With DFT-r2SCAN, we obtain for CsNbI6 (F-43m) a p-type Fermi surface complexity factor Nv*K* (10²¹ cm⁻³, 600 K) of 2.7.